Simulation summary

With SCAN+rVV10, we obtain for RhPt8 [I4/mmm] a density of states within about 0.2 eV of the Fermi level of 1.739 states/eV per atom. Calculations on PdPtSn<sub>4</sub> [P4/mmm] with DFT-PBEsol yield a density of states within about 0.2 eV of the Fermi level of 0.359 states/eV per atom. Calculations on AsGaInSb [P4/mmm] (under an applied pressure of 1 GPa) with DFT (LDA) yield a density of states within about 0.2 eV of the Fermi level of 0.520 states/eV per atom and a mean Fermi velocity of 8.648 10⁵ m/s. Calculations on CoCu<sub>3</sub>Ni<sub>4</sub> [P2/m] (+2% (001) biaxial strain) with HLE17 yield a density of states within about 0.2 eV of the Fermi level of 0.765 states/eV per atom, a spin polarisation near the Fermi level of -61.71 % and a largest spin moment on one atom of 1.856 μB.